Within TASK, Ga1 N3 Sc2 in P$\bar{3}$m1 is found to have a calculated band gap of 1.66 eV.

Ca6 O2 Se3 in C2/m was studied in HSE06, where its calculated band gap equals 0.66 eV.

Within MS2, Al1 Cu1 Ti1 Zn1 in Pmmm is found to have a calculated band gap of 0.00 eV.

Within HSE06, Ta5Ru in Cmmm (+3% uniaxial strain along [100]) is found to have a calculated band gap of 0.00 eV.